Calculated properties

According to DD-PBE0 on HSE06 geometries, Cl on C's site next to a vacancy of C in 4H-SiC (P63mc) (4H polytype, charge +2, spin 1/2, on the quasi-cubic site of C and the quasi-cubic site of C, about C1 symmetry, nucleus: C with 4 Si at 1.87 to 1.89 Å, 1.87 Å from the atom with the most spin, mean of 2 alike) has an isotropic HFCC for ¹³C of 25.5 MHz, a dipolar part of the ¹³C hyperfine interaction, (A∥ − A_iso)/2 of 5.13 MHz and a Voronoi spin population of the atom of 0.053 electrons.
At the r2SCAN on HSE06 geometries level, a substitutional aluminum atom in cubic diamond (C) (charge 0, spin 1/2, about C3v symmetry, nucleus: C with 4 C at 1.54 Å, 2.73 Å from the atom with the most spin, mean of 3 alike) (remark: in a test radical the isotropic part was over 25% off the all-electron value) shows an isotropic HFCC for ¹³C of -3.07 MHz and a dipolar part of the ¹³C hyperfine interaction, (A∥ − A_iso)/2 of 0.66 MHz.